DFT results

At the DFT (PBEsol) level, Rb3RhH6 (Fm-3m) shows a wavenumber of the lowest-lying optical phonon at the Brillouin zone centre (negative if imaginary) of 77.39 cm-1, an average electronic part of the relative permittivity of 3.559, a directionally averaged long-wavelength refractive index of 1.887 and a n$_{e}$ − n$_{o}$ of 0.000.

At the SevenNet-0 (machine-learned potential) level, TaCu$_{3}$Al$_{2}$ (P6$_{3}$/mmc, #194) shows a wavenumber of the lowest-lying optical phonon at the Brillouin zone centre (negative if imaginary) of 14.11 cm-1.

At the MACE-MPA-0 (machine-learned potential) level, VPdCoNi (Pmmm, #47) shows a wavenumber of the lowest-lying optical phonon at the Brillouin zone centre (negative if imaginary) of 106.3 cm-1.

At the r2SCAN+D3(BJ) level, C$_{2}$H$_{8}$N$_{4}$O$_{3}$ (P2$_{1}$/c, #14) shows a wavenumber of the lowest-lying optical phonon at the Brillouin zone centre (negative if imaginary) of 51.09 cm-1.